DFT results

## LaFeSi [No. 129], Co_Fe, substituted fraction x = 1/8
PBE results
density of states within about 0.4 eV of the Fermi energy: 0.800 states/eV per atom